rev-vdW-DF2//r2SCAN+rVV10 run on rearranged form of amorphous InGaZnO4 with OH, after adsorbing 3.4 HCl per nm², removal of one surface atom as GaCl3(g), 1.16 nm² cell (remark: not checked against measurements; a rebuilt layer, which a real surface needn't reach; an upper bound; one patch of a glass that a learned potential made) finished: E_rem, lowest value among the sites found, any ligands sourced from the surface = 3.11 eV
DFT-LDA run on TiO₂/SnO₂ superlattice (rutile phase, (110) stacking), repeated bilayers of 1 and 3 cation planes, free of stress, Pm symmetry, axes follow the ideal rutile cell, labeled so that a ≤ b (remark: not checked against measurements) finished: a = 4.697 Å, lattice parameter b = 4.697 Å, lattice parameter c = 3.130 Å, V_f.u. = 34.53 Å^3, largest departure of a unit-cell angle from 90° = 0.6 °
r2SCAN on HSE06 geometries run on 4H-silicon carbide, native C interstitial (Cᵢ), 4H polytype, charge +1, spin 1/2, about C1 symmetry, nucleus: Si with 4 C at 1.83 to 1.88 Å, 2.58 Å from the atom with the most spin, mean of 2 alike (remark: the isotropic part lacks core polarization) finished: isotropic part of the ²⁹Si hyperfine tensor = -78.4 MHz, A_dip(²⁹Si) (A∥ = A_iso + 2A_dip) = -6.77 MHz
transition-state theory on r2SCAN+rVV10 run on clean Ge(001)-(2×1), reaction PH3(g) → PH2* + H* (dissociative adsorption; PH2 goes to the Ge atom and H to the P atom) at the two atoms of one dimer (bare Ge and bare P), in-plane supercell area 2.56 nm² (remark: this method missed its lab check on barriers) finished: base-10 logarithm of the per-site rate (s⁻¹, per free site) of barrier crossing from the gas at 1 Torr and 300 °C = 2.6, base-10 logarithm of the per-site rate (s⁻¹, per free site) of barrier crossing from the gas at 1 Torr and 400 °C = 2.6, base-10 logarithm of the per-site rate (s⁻¹, per free site) of barrier crossing from the gas at 1 Torr and 500 °C = 2.6
transition-state theory on HSE06-D3(BJ)//r2SCAN+rVV10 run on hydroxylated m-ZrO₂(1̄11) surface (4.5 bridging OH/nm²), H2O adsorbed on a full inhibitor layer of acetic acid (bound by AcOH + OH* → C2H3O2* + H2O; 4.5 per nm²), in-plane cell area 1.33 nm² (remark: r2SCAN+rVV10 missed its lab check on layers' densities and losses) finished: Arrhenius desorption activation energy of the intact molecule at 250 °C = 1.02 eV, log10[k_des,mol (s⁻¹)] at 150 °C = 4.3, log10[k_des,mol (s⁻¹)] at 250 °C = 6.6, log10[k_des,mol (s⁻¹)] at 350 °C = 8.2, log10[k_des,mol (s⁻¹)] at 450 °C = 9.3
HSE run on Si vacancy near the interface of coherently strained Si₀.₅Ge₀.₅ on a Si(001) substrate, site with 4 bonded Si neighbours, 3.4 Å into Si from interface 1 (remark: one site in one model; the defect moves or rebonds away from this site; this method missed its lab check; includes rebonding) finished: optical (vertical) defect level for charge 0 → -1, referenced to the valence band edge of Si₀.₅Ge₀.₅ = 0.47 eV, E_relax after vertical transition (0 → -1) = 0.24 eV, optical (vertical) defect level for charge -1 → 0, referenced to the valence band edge of Si₀.₅Ge₀.₅ = -0.04 eV, E_relax after vertical transition (-1 → 0) = 0.27 eV, ΔQ (0/-1) = 9.8 amu^½ Å
r²SCAN run on single N-for-O substitution in an amorphous oxide with cation composition In:Ga:Zn = 4:2:3, O site, d(O–Ga) = 1.89, 1.92 Å and d(O–In) = 2.29, 2.30 Å in the pristine structure (remark: a learned potential made the glass; not checked against measurements, and a related check on crystals missed; one site in one model) finished: (+/-) level relative to the valence band maximum = 0.63 eV
GGA-PBEsol run on polar orthorhombic (space group No. 29) Hf₀.₅Zr₀.₅O₂ co-substituted with Gd (6.25% of cation sites) and Ce (3.12% of cation sites) plus compensating O-site vacancies (1.56% of O sites), 0 GPa, one Zr₁₅Hf₁₄Gd₂CeO₆₃ quasirandom supercell, lowest of the unconstrained ferroelectric switching paths found, 32 formula units (remark: not checked against measurements) finished: ΔE_sw (switching barrier) = 32.6 meV per formula unit
HSE06 (relaxed in HSE06) run on interstitial H in amorphous In-Ga oxide (In:Ga = 1:5), 180-atom sample no. 4, Fermi level at the conduction band minimum, against ½H2 (remark: a learned potential made the glass; not checked against measurements) finished: E_f at the most stable site (q = +1) = -0.52 eV, formation energy at the most stable site in charge state -1 (hydride only at charge -1) = -0.05 eV
PW6B95-D3(BJ)//ωB97X-D3(BJ) run on gas-phase reaction MoF₆ + HCl → MoClF₅ + HF (remark: the same calculation in ωB97M-V missed its lab check on activation energies; part of the path wasn't followed, so the barrier may be higher) finished: 298 K activation enthalpy for the singlet channel measured from the separated-reactant asymptote = 86.9 kJ/mol
GGA-PBEsol run on monoclinic (P21/c) ZrO2 with La on 12.5% of the cation sites, Si on 6.25% of the cation sites and compensating vacancies on 3.12% of the O sites, stress-free, one quasi-random Zr26La4Si2O62 cell finished: mean static relative permittivity at constant strain = 21.5, ε_min^S (static, smallest principal value) = 19.2, intermediate principal clamped static permittivity ε^S = 21.4, largest principal low-frequency dielectric constant, clamped (fixed strain) = 23.9
r²SCAN run on wurtzite AlN (space group P63mc), Si on N's site, charge -1 finished: mean Bader charge per atom for 4 Al atoms lying 2.2 Å from the defect center = 2.30 e, Bader effective charge of an individual Al atom at a distance of 2.9 Å from the defect center = 2.40 e, mean Bader charge per atom for 10 N atoms lying 3.2 Å from the defect center = -2.41 e
transition-state theory with Eckart tunneling on CCSD(T)//ωB97X-D3(BJ) run on homogeneous gas reaction in which CrO₂Cl₂ and Al(CH₃)₃ swap ligands to yield CrO₂(CH₃)Cl and Al(CH₃)₂Cl (remark: not checked against measurements; its basis overbinds saddles with such heavy atoms, so the barrier is probably too low) finished: log10 k at 100 °C (high-pressure limit, k in cm³ molecule⁻¹ s⁻¹) = -16.4, log10 k at 200 °C (high-pressure limit, k in cm³ molecule⁻¹ s⁻¹) = -16.2, log10 k at 300 °C (high-pressure limit, k in cm³ molecule⁻¹ s⁻¹) = -16.0, log10 k at 400 °C (high-pressure limit, k in cm³ molecule⁻¹ s⁻¹) = -15.9
PBE0-D3(BJ) run on gaseous CuF finished: Cu-F bond distance, center to ligand = 1.744 Å, intrinsic atomic orbital charge on the central Cu = 0.72 e, QTAIM atomic charge q(Cu) at the central atom = 0.69 e
ωB97X-D3(BJ) run on post-reaction complex for the gas-phase ligand metathesis PtCl₂(CO)₂ + BH₃ → PtHCl(CO)₂ + BH₂Cl, spin-zero state finished: scissile Pt–Cl bond distance = 3.47 Å, platinum-chlorine bond order from Mayer analysis for the bond that the reaction breaks = 0.06, scissile B–H bond distance = 4.37 Å, boron-hydrogen bond order from Mayer analysis for the bond that the reaction breaks = 0.00, Pt–H separation for the bond created by the reaction = 1.57 Å, MBO of the Pt–H bond that forms in the reaction = 0.85
RPBE + harmonic transition-state theory on rescaled r2SCAN geometries and vibrations run on added carbon atom in amorphous WSi₂, averaged over structural models, excluding tunneling (remark: not checked against measurements; a cell of the glass isn't fully settled; for H in metallic glasses such barriers are mostly above the measured ones; a learned potential made the glass; may be off by several orders of magnitude) finished: log10 diffusivity (m²/s, 25 °C) = -39.5, log10 diffusivity (m²/s, 100 °C) = -32.8, log10 diffusivity (m²/s, 400 °C) = -21.1
r2SCAN ΔSCF on r2SCAN+rVV10 geometries run on clean CoSi₂(111) surface with Si–Co–Si trilayer termination, B atom (in B2H5; bonded to 4 H and B) of reacted B2H6 (split into B2H5 (on Co and Si) and H (on Co)), 0.91 nm⁻² coverage (remark: not checked against measurements; other products may be lower) finished: work-function-corrected B 1s BE shift (adsorbate-free surface Φ added) relative to B bonded to 4 H and B in gas-phase B₂H₆ = -2.07 eV, initial-state (IS) contribution to the B 1s core-electron binding energy (CEBE) shift from B coordinated by 4 H and one B in gaseous B₂H₆, corrected by adding the adsorbate-free substrate's work function = 0.87 eV, final-state effect on the boron 1s core-level shift from boron bonded to 4 H and another B in an isolated B₂H₆ molecule after vacuum-level alignment with the adsorbate-free surface's work function = -2.94 eV
transition-state theory on rev-vdW-DF2//r2SCAN+rVV10 (no better than guessing on published processes) run on bare Ru(0001) versus 4H-SiC(0001), with one OH on each top Si atom, initial uptake of tricarbonyl(trimethylenemethane)ruthenium after the inhibitor (dimethylamino)trimethylsilane (100 Pa; a full layer wherever it stays), gas-phase precursor at a pressure of 10 Pa (remark: this method missed its lab check on sticking probabilities; first steps on ideal surfaces, not a film's selectivity; this approach missed its lab check on selectivity; uptake on Ru(0001) is rough; uptake on hydroxylated SiC may be too high) finished: log10(rate on Ru(0001) / rate on hydroxylated SiC) at 150 °C = 3.6, log10(rate on Ru(0001) / rate on hydroxylated SiC) at 250 °C = 2.6, log10(rate on Ru(0001) / rate on hydroxylated SiC) at 350 °C = 1.9
r2SCAN on r2SCAN+rVV10 geometries run on bare, unpassivated (110) NiAl, C atom (in C2H3O; bonded to O and C, and to Ni of the surface) of reacted acetic acid (split into C2H3O (on Al and Ni) and OH (on Al and Ni)), 1.08 nm⁻² coverage (remark: other products may be lower) finished: ground-state Bader charge of C = 0.54 e, q_Bader(C) with the core hole (hole charge included) = -0.36 e, Bader electron gain ΔN of the adsorbate in response to core ionization (overestimates the transferred charge) = 1.17
harmonic transition-state theory on optB88-vdW//rev-vdW-DF2 run on decomposition of chemisorbed or physisorbed CHOH to surface-bound HCO and H on Al/Rh-terminated RhAl(110) (remark: the same calculation in rev-vdW-DF2 missed its lab check on barriers) finished: base-10 logarithm of the forward reaction rate constant in s⁻¹ at 200 °C = 10.5, base-10 logarithm of the forward reaction rate constant in s⁻¹ at 300 °C = 10.9, base-10 logarithm of the forward reaction rate constant in s⁻¹ at 400 °C = 11.2, log10 of the reverse rate constant in s⁻¹ at 300 °C, per site at unit coverages = 3.3
rev-vdW-DF2 run on hydroxylated bixbyite In₂O₃(111) slab carrying 3.4 bridge-bonded OH per nm², band of the rock of CH3 bonded to Si (mixed with the antisymmetric Si-C stretch of CH3 bonded to Si; the 3rd highest in wavenumber of 3 such; 3 modes per cell) at the reacting site after the step O-H* + SiMe3(NMe2) → O-SiMe3* + HNMe2, 1.8 nm² per periodic cell (remark: not checked against measurements; the product may have lower forms) finished: absolute IR intensity A per cell (E-field perpendicular to the surface) = 0.6 km/mol
PBE0-D3(BJ)//ωB97X-D3(BJ) run on gaseous NiO2, name: nickel dioxide (remark: not checked against measurements; a ground state's spin is unsure) finished: vertical ionisation energy (VIE) = 10.86 eV, VEA = 3.03 eV, adiabatic electron affinity EA_ad = 3.20 eV
r2SCAN+rVV10//rev-vdW-DF2 run on Zr(CH3NCH2)(N(CH3)2)2Cp adsorbed on Si-terminated ZrSi2(021) (axes c < a < b) (remark: the same calculation in rev-vdW-DF2 missed its lab check) finished: formation energy taking Zr(s), CH₄(g), NH₃(g) and H₂(g) as the reference states = 8.28 eV
HSE06 on r2SCAN geometries run on amorphous gallium zinc oxide with an atomic Ga:Zn ratio of 5:1, Ga atom (bonded to 4 O at 1.82 to 1.85 Å), pristine, quenched model 1 (remark: such values missed their lab check; a learned potential made the glass) finished: ⁷¹Ga quadrupolar coupling constant C_Q = 17.5 MHz
ωB97X-D3(BJ) run on gaseous MgI, name: magnesium monoiodide finished: Hirshfeld partial charge on magnesium = 0.34 e, Hirshfeld partial charge on iodine = -0.34 e, net Hirshfeld spin population at the Mg site = 0.89, net Hirshfeld spin population at the I site = 0.11
r2SCAN with HSE06 band edges run on ferroelectric lithium tantalate (space group R3c, no. 161), Na substitutional on Ta (Na_Ta) (remark: such peaks were too low in GaN) finished: luminescence band maximum for radiative capture of an electron by the defect with charge -1 = 1.43 eV
rev-vdW-DF2 with HSE06 band edges run on HfZrO4 (space group P-1), interstitial Al, an ordered alloy, with the pure elements as reservoirs (remark: a lower state may be missing; not checked against measurements) finished: defect formation energy at mid-gap = -0.80 eV, preferred defect charge q with the electron chemical potential at mid-gap = 3 e
HSE06 on r2SCAN geometries run on N-substituted GaAs (F-43m, As-site dopant fraction 6.25%, dopant concentration 1.4×10²¹ cm⁻³), periodic neutral impurities, r2SCAN lattice of the undoped host, spin-orbit coupling neglected (remark: not checked against measurements) finished: doping-induced shift of the lowest level of the split conduction band edge = -0.751 eV, spectral weight of the lowest level of the split conduction band edge = 74 %, doping-induced energy shift of the second level from the bottom of the split CB edge manifold = 0.940 eV, spectral weight carried by the second-lowest level arising from the conduction-band-edge splitting = 10 %, energy shift upon doping of the third-lowest level of the split conduction band minimum = 1.579 eV, spectral weight of the third-lowest level into which the conduction band edge splits = 12 %
ωB97M-V//PBE0-D3(BJ) run on gas-phase reaction Bi(NiPr2)3 → BiH(NiPr2)2 + iPrN=CMe2 (remark: not checked against measurements) finished: heat of reaction at 298 K (ΔH, negative if exothermic) = 52.7 kJ/mol, reaction Gibbs energy, Δ_rG, at T = 298 K and p = 1 bar = -15 kJ/mol, reaction Gibbs energy, Δ_rG, at T = 500 K and p = 1 bar = -62 kJ/mol, reaction Gibbs energy, Δ_rG, at T = 700 K and p = 1 bar = -108 kJ/mol
r2SCAN+rVV10 run on bare monoclinic HfO2(001), etch step ClF3(g) → ClF (near the surface, with no covalent bond to it) + F (on 1 Hf and 1 O) + F (on 2 Hf) (ClF3 breaking its Cl-F bond), 1.06 nm² cell (remark: not checked against measurements; no saddle was found; the surface is metastable, as it has a lower form) finished: barrier height measured from the initial state of the reaction path = 0.00 eV
transition-state theory on HSE06-D3(BJ)//r2SCAN+rVV10 run on a-SiO₂ (4.1 OH/nm²), tetrakis(dimethylamido)zirconium adsorbed on a full inhibitor layer of bis(dimethylamino)dimethylsilane (bound by SiMe2(NMe2)2 + H* → SiC4H12N* + C2H7N; 2.1 per nm²), in-plane cell area 1.45 nm² (remark: not checked against measurements; one patch of a glass that a learned potential made; the slab has a lower form; with estimated vibrations) finished: log10[k_des,mol (s⁻¹)] at 150 °C = 11.1, log10[k_des,mol (s⁻¹)] at 250 °C = 12.6
rev-vdW-DF2 on r2SCAN+rVV10 geometries run on amorphous SiCN:H with a hydrogen content of 39 at.% (simulation cell Si₃₆N₂₂C₂₈H₅₄), reaction Si-CH3 + CH3OH → Si-OCH3 + CH4 of one molecule with one Si-CH3 bond, at one 1.87 Å bond taken as typical, where the attacked silicon bonds to 1 H and 3 C and the departing carbon to 3 H and 1 Si, making angles of 105°, 113° and 114° with the bond (remark: the same calculation in r2SCAN+rVV10 missed its lab check on reaction energies; the glass is a bond-switching model) finished: E(reacted glass) + E(gas-phase by-product) − E(pristine glass) − E(gas-phase reactant) = -1.24 eV